Simulation summary

CsErZnSe3 (Cmcm) was studied in r²SCAN+rVV10, where its bulk modulus B0 equals 30 GPa.
Within r²SCAN, La4RhAg3 (P4/mmm) is found to have an electronic density of states at the Fermi level N(EF) of 0.86 per eV per atom.
CaMg2In8 (C2/m) was studied in r²SCAN, where its partial DOS of Ca 3d states at EF per eV and Ca atom equals 0.35, its partial DOS of In 5s states at EF per eV and In atom equals 0.11 and its partial DOS of In 5p states at EF per eV and In atom equals 0.33.
Within r²SCAN, ScIr2Ga (P4/mmm) is found to have a reflectivity at 450 nm of 46 %, a reflectivity at 550 nm of 56 %, a reflectivity at 633 nm of 52 % and a reflectivity at 650 nm of 51 %.
Sc3Pd2Ga4 (C2/m) was studied in r²SCAN, where its 400–700 nm absorption cross section per volume of a sphere in water in the small-particle limit equals 18 μm²/μm³ and its 700–1350 nm absorption cross section per volume of a sphere in water in the small-particle limit equals 5.2 μm²/μm³.
Within r²SCAN+rVV10, LiAlPo2 (I-42d) is found to have an energy offset between the first and second valence bands of 0.13 eV.
Na2SrPbBr6 (R3) was studied in r²SCAN+rVV10, where its E_hull equals 36 meV/atom, its E_coh equals 3.35 eV/atom, its D_calc equals 4.17 g/cm³ and its SOC-corrected formation energy equals -1.696 eV/atom.
Cu2HgSiTeS3 (Cm) was studied in r²SCAN shifted to the HSE06 gap, where its RI (long-wavelength limit) equals 2.90, its high-frequency dielectric constant ε∞ equals 8.40, its 589 nm refractive index equals 3.17, its static electronic birefringence equals 0.204, its birefringence value (Δn) at λ = 589 nm equals 0.237 and its E_onset (direct absorption, α = 1/μm) equals 1.30 eV.